amorphous InGaZnO4, In atom (neighbours O at 2.05, 2.09, 2.36 and 2.43 Å; H at 1.69 Å; nearest metal Ga at 3.12 Å; 1.69 Å from the defect) at an O vacancy holding two H (charge 0; as two H on metals; the missing O was bonded to 2 In and 1 Ga; nearest metals In at 2.0 Å, Ga at 2.0 Å, In at 2.9 Å, Ga at 3.6 Å and Ga at 3.9 Å) / HSE06 on r²SCAN geometries (remark: such values missed their lab check, which had only other elements; a learned potential made the glass; includes a lasting rearrangement of the glass) / ¹¹⁵In nuclear quadrupole coupling constant (C_Q) -597 MHz / asymmetry parameter η of the electric field gradient tensor 0.53
non-crystalline Si3N4 with 4.3 surface NH2 and 4.3 surface NH per square nanometer, reaction [C11H19O2]* + RuO4 → [C11H19O2]O2RuO2* at a full inhibitor layer of 2,2,6,6-tetramethyl-3,5-heptanedione (enol) (bound by Hthd + NH2* → C11H19O2* + NH3; 1.7 per nm²), less one molecule per cell,, 1.16 nm² cell, gas at 10 Pa / transition-state theory on rev-vdW-DF2//r²SCAN+rVV10 (remark: not checked against measurements; its edge-sharing tetrahedra may be unusually reactive; one patch of a glass that a learned potential made; the reference layer relaxed to a lower form; the slab has a lower form; with estimated vibrations) / Arrhenius activation energy for reaction from the adsorbed state (250 °C) 0.43 eV / log10 of the surface reaction rate constant relative to the adsorbed state, k in s⁻¹, T = 250 °C 7.9 / log10 of the backward rate constant (s⁻¹) at 250 °C 3.8 / log10 of the site-normalized forward reaction rate in s⁻¹ at 250 °C, treating the reaction as irreversible 2.1
cubic indium sesquioxide, sulfur substitutional on oxygen, neutral / HSE06 hybrid DFT / nearest-neighbor S–In distance 2.35 Å / radial force constant of the shortest S–In pair 10.9 eV/Å² / interatomic distance r_S–In (2nd nearest In) 2.41 Å / S–In stretching force constant for the 2nd nearest In atom 8.2 eV/Å² / S–In distance (3rd nearest In atom) 2.43 Å / spring constant for stretching between sulfur and the 3rd closest indium atom 7.7 eV/Å²
Sn-substituted Pca2₁ ZrO2, 18.8% of cation sites, stress-free, one quasi-random Zr26Sn6O64 cell, uniform polarization reversal through the tetragonal structure / r²SCAN+rVV10 (remark: not checked against measurements) / transition-state energy for polarization switching, relative to the initial polar state 35.6 meV per formula unit / total energy change on polarization reversal with the dopant configuration frozen 1.5 meV per formula unit / spontaneous polarization Ps (half the switched charge along c) 44.7 μC/cm²
reaction [Cu(H2O)4]⁺ + C2H3N3 ⇌ [Cu(C2H3N3)(H2O)2]⁺ + 2 H2O in water, ligand, in any protonation state: 1,2,3-triazole / PBE0-D3(BJ)/SMD//B3LYP-D4 with no outer waters (remark: the same calculation in ωB97M-V/SMD missed its lab check; the method's mean absolute error on like measurements is 8.8 log units) / common logarithm of the equilibrium binding constant at 25 °C 6.1
hexagonal magnesium diboride, r2SCAN structure / r2SCAN meta-GGA / ρλ along the a axis at constant λ 8.61 ×10⁻¹⁶ Ω m² / product of bulk resistivity and electron mean free path for current along c, with constant mean free path 11.1 ×10⁻¹⁶ Ω m² / resistivity scaling figure of merit ρλ (constant-λ approximation, from orientation-averaged σ) 9.29 ×10⁻¹⁶ Ω m²
free pair of neutral silver and tin atoms, lowest electronic state found, the interaction energy over the bare nuclei's repulsion / scalar-relativistic r²SCAN (remark: not checked against measurements) / Coulomb screening factor for atoms 1.4 Å apart 0.00189 / Coulomb screening factor for atoms 1.5 Å apart 0.00128 / Coulomb screening factor for atoms 1.6 Å apart 0.000859 / Coulomb screening factor for atoms 1.8 Å apart 0.000336 / Coulomb screening factor for atoms 2 Å apart 7.29e-05 / Coulomb screening factor for atoms 2.2 Å apart -5.71e-05
AlH3(N(CH3)3) adsorbed on Al-terminated RuAl(100) precovered with 1.9 tmm per nm², 1.07 nm² cell, tmm: trimethylenemethane / rev-vdW-DF2 / shortest bond from adsorbate Al to surface Al 2.62 Å / shortest interfacial Al–Ru bond, adsorbate Al to surface Ru 2.70 Å / shortest interfacial H–Al bond, adsorbate H to surface Al 1.74 Å / Al–N bond length in the adsorbate 2.12 Å / longest C-N bond length in the adsorbate 1.49 Å / longest Al-H bond length in the adsorbate 1.81 Å
Co(0001) (clean surface), C atom (bonded to N and 2 C) of intact adsorbed aniline, coverage 1.19 per nm² / RPBE ΔSCF on r²SCAN+rVV10 geometries (remark: not checked against measurements) / core-level C 1s binding-energy shift (relative to C bonded to N and 2 C in gaseous aniline, after adding the adsorbate-free surface's work function) -0.61 eV
reaction Ti(CH3CH(CH3)O)(NH3)* → Ti(CH3CH(CH3)O)* + NH3* on N/Ti-terminated TiN(100) / optB88-vdW//rev-vdW-DF2 (remark: the same calculation in rev-vdW-DF2 missed its lab check) / Ea from the adsorbed reactant 0.70 eV
single Si atom adsorbed on graphene / DFT (PBEsol) (remark: the same calculation in r2SCAN+rVV10 missed its lab check on barriers) / lowest hopping diffusion barrier 0.067 eV
single Ti atom on free-standing graphene with an N-doped divacancy (4 rim C atoms replaced by N), where it lands / r²SCAN+rVV10 (remark: the spin state depends on the k-mesh) / Hirshfeld moment on Ti 1.09 Bohr magnetons / total magnetisation 1.03 Bohr magnetons
aluminum (110) surface, bare before adsorption, with 1.1 × 10¹⁴ N atoms/cm² adsorbed, 0.90 nm² cell / RPBE//r²SCAN+rVV10 (remark: r2SCAN+rVV10 missed its lab check on level shifts) / electron work function 3.99 eV / modification-induced work function change, ΔΦ -0.04 eV
one Pt atom filling a single Ta vacancy 3.3 Å beneath the Si-terminated (10-12) facet of TaSi2 / BEEF-vdW on rescaled rev-vdW-DF2 geometries (remark: the same calculation in rev-vdW-DF2 missed its lab check on pure metals) / substitution energy of Pt for Ta relative to bulk Pt and bulk Ta 1.28 eV / segregation energy relative to the equivalent site 4.2 Å below the surface (negative if this site is favored) -0.45 eV
baddeleyite-type hafnium dioxide, carbon substitutional on hafnium / r2SCAN meta-GGA / unpaired electron count at charge +3 1 / unpaired electron count at charge +2 0.0 / unpaired electron count at charge +1 1 / unpaired electron count at charge 0 0.0 / unpaired electron count at charge -2 0.0 / unpaired electron count at charge -4 0.0
BH3* → BH2* + H* on Mo(110) / optB88-vdW//rev-vdW-DF2 (remark: not checked against measurements) / energy of reaction with all species adsorbed separately -0.17 eV